Calculated properties

We ran transition-state theory on HSE06-D3(BJ)//r2SCAN+rVV10 with a CCSD(T) cluster correction on the etch step (*O)3SiF + Cl(g) → (*O)2SiClF + *O• (Cl• breaking the Si-O back bond, from the Si side) on amorphous SiO2 with 4.1 F per nm² (at a site where one Si atom starts bonded to F at 1.56, O at 1.61, O at 1.62, O at 1.63 Å, 1.45 nm² cell) (remark: this method missed its lab check on barriers; one patch of a glass that a learned potential made; one site of one small amorphous model; semilocal DFT tends to lower or remove radicals' barriers; the surface is metastable, as it has a lower form; without the halogen atom's spin-orbit coupling) and found that its log10 of the reaction rate per free site (s⁻¹) from the gas at 1 Torr and 25 °C is -19.8, its log10 of the reaction rate per free site (s⁻¹) from the gas at 1 Torr and 250 °C is -9.7 and its log10 of the reaction rate per free site (s⁻¹) from the gas at 1 Torr and 600 °C is -4.2.
When the reaction H(g) + H* → H2(g) (abstraction by a radical) at a surface N atom on InN (000$\bar{1}$) face covered with adsorbed hydrogen (H on three top atoms in four, 1.30 nm² cell) is calculated with transition-state theory on r2SCAN+rVV10 (remark: this method missed its lab check on barriers; a lower path may exist), the log10 of the reaction rate per free site in s⁻¹ from the gas at 1 Torr and 400 °C is 4.8, the log10 of the reaction rate per free site in s⁻¹ from the gas at 1 Torr and 550 °C is 5.0 and the log10 of the reaction rate per free site in s⁻¹ from the gas at 1 Torr and 700 °C is 5.1.